Calculated properties

Zr6RuIn(10-10) slab (#148), 9.3 Å thick layer / DFT-HSE06 / calculated energy band gap: 0.00 eV
Ti4MoNi (#123) / vdW-DF-C09 / DOS within ~0.4 eV of E_F: 1.391 states/eV per atom
ScPdSi(11-20) slab (#187), 10.6 Å thick layer / r2SCAN+SOC (remark: doubtful: the cells may differ in a second way, such as a distortion that only some of them made, so their differences needn't come from the stated change) / WF: 4.18 eV
Na5InO4 (Pmmn), (010) surface, 15.2 Å film / DFT-HSE06 / electron affinity (EA): 1.73 eV
ordered ZnS0.25Se0.5Te0.25 (#82), neutral missing selenium atom (site 1 of 2), 32-atom simulation cell, with respect to the elemental phases / SCAN+rVV10 (remark: doubtful: it includes the strain energy of another functional's geometry) / energy of formation: 4.18 eV
Ti5Re2Mo (Pmm2) / PET-OMAD-S (machine-learned potential) / arithmetic mean of the Voigt and Reuss shear moduli: 60.55 GPa / E_Hill: 160.5 GPa / frequency of the highest optical mode at Γ in the computed cell: 283.4 cm-1 / alloy formation enthalpy from the Pmm2 parent compounds Ti5Mo3 and Ti5Re3: -16.81 meV/atom / Hill-averaged Poisson ratio: 0.326 / aggregate compressional wave velocity V_P: 4.973 km/s
VIrCuGa, (110)-oriented film, approx. thickness 10 Å, Ag instead of the outermost Cu / DFT-r2SCAN / WF: 4.74 eV
BaTiV2O8 (P-3m1) / DFT-HSE06 / calculated widest gap in the density of states around E_F: 3.759 eV / calculated HOMO-LUMO energy gap ΔE_HL: 3.759 eV
Ag3BiSe4 (#121), sodium-for-silver substitution (site 1 of 2), 1/12 substitution / HSE12s / DOS within ~0.4 eV of E_F: 0.132 states/eV per atom
CsRbTe (#129), neutral missing rubidium atom, 24-atom host supercell / DFT-HSE06 (remark: doubtful: the k-mesh, or the interpolation on it, may be too coarse) / calculated widest gap in the density of states around E_F: 2.366 eV / calculated HOMO-LUMO energy gap ΔE_HL: 0.119 eV
Rh3CuAl2 (#123) / DFT-PBEsol / DOS within ~0.4 eV of E_F: 0.604 states/eV per atom
Sr2ScBiO6 (#148) / DFT-HSE06 / calculated smallest valence-to-conduction band gap at the same k-point: 3.967 eV
L12 Pt3In (#221), copper-for-platinum substitution, 1/24 substitution / DFT-HSE06 / substitutional energy: 0.04 eV
PbSn2S2Se (Cmc21), (110) surface, 11.3 Å film / DFT-r2SCAN (remark: doubtful: the cell's symmetry or starting geometry may have kept it from a lower structure) / surface energy σ: 0.07 J/m^2
Mg2CuInSe4 (Cm), neutral In vacancy, 32-atom cell / HSEsol (remark: doubtful: a hybrid seldom loses a moment, so this one has probably kept a false state from its start) / calculated widest gap in the density of states around E_F: 0.909 eV / calculated HOMO-LUMO energy gap ΔE_HL: 0.000 eV / net spin magnetisation per cell: 0.001 Bohr magnetons / maximum local spin moment: 0.108 Bohr magnetons
L10 FePt / PBEsol+DMFT / long-time d-shell moment in the paramagnet (maximum over sites): 2.556 Bohr magnetons / largest equal-time local magnetic moment of any d shell: 2.796 Bohr magnetons
CoNi2Al2 (#139) / DFT-PBEsol / bulk modulus K: 191 GPa
Y6CoI10 (#2), neutral lithium in an interstitial position, 34-atom host supercell / DFT-r2SCAN / largest displacement of a host atom: 0.121 Å
Mn2CoGa (#216), magnesium-for-gallium substitution, 1/8 substitution / DFT-r2SCAN (remark: doubtful: the run may have ended in a false, metastable or unconverged electronic or spin state) / substitutional energy: 1.33 eV
NaH2I (P21/m) / PET-MAD-S 1.6+D3(BJ) (machine-learned potential) (remark: doubtful) / lowest Γ-point phonon frequency excluding acoustic modes (imaginary reported as negative): 37.78 cm-1
Li2NbF6(10-10) slab (#162), 17.1 Å thick layer / DFT-PBEsol (remark: doubtful: a missing or small moment may come from starting with too little spin, or none) / WF: 2.85 eV
KTiPSe5 (P-1), neutral K interstitial, 32-atom cell, from the pure elements / WC (remark: doubtful: it includes the strain energy of another functional's geometry) / energy of formation: -1.84 eV
CoSe2 (#12) / DFT-r2SCAN / DOS within ~0.2 eV of E_F: 0.305 states/eV per atom
SrRuNiSi2 (I-4m2), (100) surface, 8.0 Å film / DFT-r2SCAN / average distance from each atom to its closest neighbor: 2.423 Å / extent of the slab's atomic coordinates along the surface normal: 6.616 Å / min. internuclear distance: 2.190 Å